Calculated properties

Q: What does r²SCAN+U+rVV10 give for Cs$_2$I$_4$Mn [P2$_1$/m]?
A: The formation energy is -1.41 eV/atom.

Q: What does r²SCAN+U give for Sc2GaTiO6 [P-31c]?
A: The formation energy is -3.30 eV/atom.

Q: What does r²SCAN give for Ba$_3$CS [R3m]?
A: The crystal density is 3.81 g/cm^3, the energy above the lowest-energy combination of other phases is 44 meV/atom, the cohesion energy is 4.31 eV/atom and the total density of states (TDOS) at E$_F$ is 0.44 per eV per atom.

Q: What does r²SCAN give for cubic BaO$_3$Sn?
A: The formation energy is -2.46 eV/atom.

Task: estimate the r²SCAN+rVV10 result for Ge$_2$S$_6$Te [P1].
Answer: crystal density 3.20 g/cm^3, energy above the lowest-energy combination of other phases 38 meV/atom and cohesion energy 3.46 eV/atom

Q: What does r²SCAN+rVV10 give for BiO$_5$Sc$_2$ [Pc]?
A: The volume is 12.7 Å3/atom.

Task: estimate the r²SCAN+rVV10 result for AuHg$_2$Rh$_3$Y$_2$ [P-4m2].
Answer: volume 18.4 Å3/atom

Task: estimate the derived from diffusion Monte Carlo on cohesion (with LDA's fixed nodes) and from the RPA on formation and cohesion (on r²SCAN's orbitals) result for BeC$_2$MgSi [P3m1].
Answer: amount by which the random phase approximation underestimates the cohesive energy 0.25 eV/atom